Formula & Space group & Method & Average volume per atom [Å^3/atom] \\
\hline
Ta2HfVN4 & No. 99 & r2SCAN+rVV10 & 10 \\